- cubic GaAs, silicon substituting for arsenic adjacent to oxygen substituting for arsenic, charge -1, spin 1/2, about C1 symmetry, nucleus: Si with 4 Ga at 2.37 to 2.42 Å, part of the defect, 4.53 Å from the atom with the most spin: PBEsol on HSE06 geometries (remark: this charge is never the stable one; rough, as it's sensitive to the k-mesh; the isotropic part lacks core polarization) Si-29 contact hyperfine constant -5.50 MHz, anisotropic part b of the silicon-29 hyperfine interaction (where A∥ = a + 2b) -1.13 MHz
- low-cristobalite SiO2(101) (single-silanol coverage: 4.9 nm⁻²), band of the Hf-Cl stretch of Cl bonded to Hf (one mode per cell) at the reacting site after the step O-HfCl3* + H2O → O-HfCl2(OH)* + HCl (earlier: HfCl4 binds at O-H and loses Cl as HCl), 1.6 nm² cell: r2SCAN+rVV10 (remark: not checked against measurements; the product may have lower forms; less sure, as it couples to atoms that were held) infrared band strength per cell for out-of-plane polarisation 34 km/mol
- amorphous GeS2, reaction Ge-S + H2S → Ge-SH + H-S of one molecule with one Ge-S bond, at one 2.22 Å bond picked as typical, with the attacked Ge bonded to 4 S, and the leaving S to 2 Ge at an angle of 106° to the bond: rev-vdW-DF2 on r2SCAN+rVV10 geometries (remark: the same calculation in r2SCAN+rVV10 missed its lab check on reaction energies; a learned potential made the glass) reaction energy relative to the gas-phase molecule and the pristine glass (negative = exothermic) 0.14 eV
- the gas-phase dissociation SbCl3(NHMe2) → SbCl2(NHMe2) + Cl: PBE0-D3(BJ)//ωB97X-D3(BJ) (remark: not checked against measurements) BDE at 0 K 3.49 eV
- amorphous In-Ga oxide (In:Ga = 1:2), Ga atom (bonded to 5 O; 3.10 Å from the defect) at interstitial H (charge -1; as a hydroxyl; nearest metals Ga at 2.4 Å, In at 2.8 Å, Ga at 2.9 Å, Ga at 3.1 Å and Ga at 3.4 Å): LAK on r2SCAN geometries (remark: such values missed their lab check; a learned potential made the glass; metals trap two of the electrons, and in HSE06 such forms are almost never as stable as charge +1) ⁷¹Ga QCC (C_Q) 15.9 MHz
- gas-phase dissociative electron attachment e⁻ + Sc(tBu)Cl2 → ScCl2 + tBu⁻: B2GP-PLYP-D3(BJ)//ωB97X-D3(BJ) (remark: not checked against measurements) thermodynamic threshold energy at 0 K 2.94 eV
- Ta in place of Hf at the 180° domain wall on (100) in polar orthorhombic (Pca21) HfO2, with the tetragonal pattern reversed and the polar layers in register, charge +1, defect at (0, 0, 0) of the non-polar parent's cell, one defect per 51 Å² of wall: r2SCAN+rVV10 (remark: not checked against measurements; uncorrected for its images' field, which can attract the wall) E_b to the domain wall (positive if attractive) 0.073 eV, abs(E_domain 1 − E_domain 2) of the defect 0.002 eV
- TaC (space group Fm-3m), suspended 1.27 nm diameter [110]-oriented nanowire, 36 atoms per repeat, as Ta18C18, 300 K, current along the wire: r2SCAN (remark: not checked against measurements; magnetic here, unlike the bulk, perhaps spuriously; functionals differ widely on its moments; its moments gain little, and may vanish with more k-points) ballistic conductance for a Fermi level shift of -0.2 eV 6.43 G₀, ballistic conductance for a Fermi level shift of -0.1 eV 5.98 G₀, ballistic conductance for a Fermi level shift of +0.1 eV 5.89 G₀, ballistic conductance for a Fermi level shift of +0.2 eV 4.64 G₀